Simulation summary

We ran LDA on lead mercury tin telluride (Pb₂HgSnTe₄) (P4mm, No. 99) and found that its density of states N(E) averaged over approximately E_F ± 0.2 eV is 0.303 states/eV per atom, its shear modulus (VRH average) is 21.88 GPa, its polycrystalline Young's modulus (Hill) is 57.36 GPa, its elastic stiffness constant C11 is 82.82 GPa, its elastic stiffness constant C12 is 51.57 GPa and its elastic stiffness constant C13 is 18.41 GPa.